Computed values

Calculations on Ta3W2Ni in P4/mmm, No. 123 with WC yield a density of states within about 0.2 eV of the Fermi level of 1.067 states/eV per atom.

With r2SCAN+SOC, we obtain for SnPbGe4 in Imm2 (+2.25% shear strain between [010] and [100]) a density of states within about 0.2 eV of the Fermi level of 0.123 states/eV per atom.

With r2SCAN+SOC, we obtain for SrPd2Ga in R-3m a density of states within about 0.2 eV of the Fermi level of 0.432 states/eV per atom and a mean Fermi velocity of 6.566 10⁵ m/s.

With PBEsol, we obtain for SrCaIr2Si2 in P4mm, No. 99 a density of states within about 0.2 eV of the Fermi level of 0.543 states/eV per atom, a shear modulus (Hill average) of 44.05 GPa, a Young's modulus (Hill average) of 103.7 GPa, an elastic constant C11 of 193.7 GPa, an elastic constant C12 of 67.53 GPa and an elastic constant C13 of 32.44 GPa.

Calculations on NiAuTe in P4/nmm, No. 129 with r2SCAN+rVV10 yield a density of states within about 0.2 eV of the Fermi level of 0.466 states/eV per atom.

With r2SCAN+SOC, we obtain for LuHfGe4 in Pm, No. 6 a density of states within about 0.2 eV of the Fermi level of 0.262 states/eV per atom.

Calculations on PdFeOTe in P4/nmm (-1.5% uniaxial strain along [110]) with optB88-vdW+U yield a density of states within about 0.2 eV of the Fermi level of 0.424 states/eV per atom, a spin polarisation near the Fermi level of 0.08 % and a largest spin moment on one atom of 3.841 μB.

Calculations on Co2Al3 in P-3m1, No. 164 with AM05 yield a density of states within about 0.2 eV of the Fermi level of 0.785 states/eV per atom.

Calculations on Ta2ZrSi2C5 in P3m1, No. 156 (in the Ta2TiSi2C5 lattice) with OFR2 yield a density of states within about 0.2 eV of the Fermi level of 0.350 states/eV per atom.

Calculations on Hf4AsGaN2 in P-6m2, No. 187 with r2SCAN+SOC yield a density of states within about 0.2 eV of the Fermi level of 0.304 states/eV per atom.

Calculations on CoNi2Al3 in P-3m1, No. 164 with vdW-DF3-opt1 yield a density of states within about 0.2 eV of the Fermi level of 0.635 states/eV per atom.

With r2SCAN, we obtain for RhGa in Pm-3m, No. 221 (in the CoGa lattice) a density of states within about 0.2 eV of the Fermi level of 0.283 states/eV per atom, a mean Fermi velocity of 6.081 10⁵ m/s, a Drude plasma energy (mean over directions) of 5.846 eV and a resistivity times mean free path, ρλ (mean over directions) of 13.31 10⁻¹⁶ Ω m².

Calculations on VCu2Al in Fm-3m, No. 225 with PBEsol yield a density of states within about 0.2 eV of the Fermi level of 0.942 states/eV per atom, a mean Fermi velocity of 2.156 10⁵ m/s, a spin polarisation near the Fermi level of 64.07 %, a shear modulus (Hill average) of 51.07 GPa, a Young's modulus (Hill average) of 138.0 GPa and an elastic constant C11 of 173.7 GPa.

Calculations on SrRhP in P-6m2, No. 187 with HISS yield a density of states within about 0.2 eV of the Fermi level of 0.653 states/eV per atom.

With SOGGA, we obtain for ZrAgAl in P-6m2, No. 187 ([0001] axis strained uniaxially by -1.5%) a density of states within about 0.2 eV of the Fermi level of 0.720 states/eV per atom, a mean Fermi velocity of 3.535 10⁵ m/s, an energy relative to the unstrained cell of 1.047 meV/atom and a uniaxial stress, positive in tension of -0.978 GPa.

Calculations on LaNiPtGa in R3m, No. 160 with rev-vdW-DF2 yield a density of states within about 0.2 eV of the Fermi level of 0.621 states/eV per atom.

With r2SCAN, we obtain for Hf3N2 in R-3m, No. 166 (in the Ti3N2 lattice) a density of states within about 0.2 eV of the Fermi level of 0.297 states/eV per atom, a Drude plasma energy (mean over directions) of 3.604 eV, a Drude plasma energy (in the basal plane) of 3.195 eV, a Drude plasma energy (along c) of 4.306 eV, a resistivity times mean free path, ρλ (mean over directions) of 18.07 10⁻¹⁶ Ω m² and a resistivity times mean free path, ρλ (in the basal plane) of 19.70 10⁻¹⁶ Ω m².

With PBEsol, we obtain for FeCo2AlC in P4/mmm (-1% biaxial strain in the (100) plane) a density of states within about 0.2 eV of the Fermi level of 0.671 states/eV per atom, a spin polarisation near the Fermi level of -24.85 %, a largest spin moment on one atom of 0.333 μB, an energy relative to the unstrained cell of 3.844 meV/atom and a mean in-plane stress, positive in tension of -6.177 GPa.

With PBEsol, we obtain for Hf2WSn3 in R-3m a density of states within about 0.2 eV of the Fermi level of 0.971 states/eV per atom, a shear modulus (Hill average) of 26.40 GPa, a Young's modulus (Hill average) of 73.84 GPa, an elastic constant C11 of 141.6 GPa, an elastic constant C12 of 104.9 GPa and an elastic constant C13 of 95.05 GPa.

With LDA, we obtain for Ca3Al4Zn2 in P-62m, No. 189 (in the Ca3Al4Sn2 lattice) (remark: doubtful) a density of states within about 0.2 eV of the Fermi level of 0.480 states/eV per atom.

With WC, we obtain for Sc2ZnGa in Fm-3m a density of states within about 0.2 eV of the Fermi level of 0.691 states/eV per atom and a mean Fermi velocity of 3.027 10⁵ m/s.

Calculations on LaAuAgGe2 in I-4m2, No. 119 with PBEsol yield a density of states within about 0.2 eV of the Fermi level of 0.270 states/eV per atom, a shear modulus (Hill average) of 46.16 GPa, a Young's modulus (Hill average) of 120.0 GPa, an elastic constant C11 of 157.9 GPa, an elastic constant C12 of 52.52 GPa and an elastic constant C13 of 81.45 GPa.

With r2SCAN+SOC, we obtain for Cd2SnSiBi4 in I-42m a density of states within about 0.2 eV of the Fermi level of 0.212 states/eV per atom.

Calculations on TaNiSi in F-43m, No. 216 (20 GPa) with HSE12s yield a density of states within about 0.2 eV of the Fermi level of 0.479 states/eV per atom and a mean Fermi velocity of 5.408 10⁵ m/s.

Calculations on CuPt-type PdAg with r2SCAN yield a density of states within about 0.2 eV of the Fermi level of 0.448 states/eV per atom, a mean Fermi velocity of 6.805 10⁵ m/s, a Drude plasma energy (mean over directions) of 6.433 eV, a Drude plasma energy (in the basal plane) of 6.601 eV, a Drude plasma energy (along c) of 6.084 eV and a resistivity times mean free path, ρλ (mean over directions) of 9.499 10⁻¹⁶ Ω m².

With r2SCAN, we obtain for CoNiCu8 in P2/m, No. 10 a density of states within about 0.2 eV of the Fermi level of 0.407 states/eV per atom, a spin polarisation near the Fermi level of -28.93 % and a largest spin moment on one atom of 2.016 μB.

Calculations on Ni4Zn3Al in I4/mmm, No. 139 (2.5 GPa) with PBEsol yield a density of states within about 0.2 eV of the Fermi level of 0.351 states/eV per atom.

With PBEsol, we obtain for ZrNi2Si2 in I4/mmm, No. 139 a density of states within about 0.2 eV of the Fermi level of 0.591 states/eV per atom, a Drude plasma energy (mean over directions) of 5.247 eV, a Drude plasma energy (in the basal plane) of 4.601 eV, a Drude plasma energy (along c) of 6.344 eV, a resistivity times mean free path, ρλ (mean over directions) of 9.522 10⁻¹⁶ Ω m² and a resistivity times mean free path, ρλ (in the basal plane) of 11.47 10⁻¹⁶ Ω m².

Calculations on CuAl3 in Pm-3n, No. 223 with r2SCAN yield a density of states within about 0.2 eV of the Fermi level of 0.382 states/eV per atom.

With PBEsol+SOC, we obtain for PtIr2Cu3 in P-6m2 (on the lattice of PtNi2Cu3) a density of states within about 0.2 eV of the Fermi level of 0.900 states/eV per atom.

With AM05, we obtain for Ir5Ni in P4/mmm a density of states within about 0.2 eV of the Fermi level of 1.049 states/eV per atom.

With r2SCAN+rVV10, we obtain for CaZrCu2 in P4/mmm, No. 123 (in the CaZrIr2 lattice) a density of states within about 0.2 eV of the Fermi level of 0.844 states/eV per atom.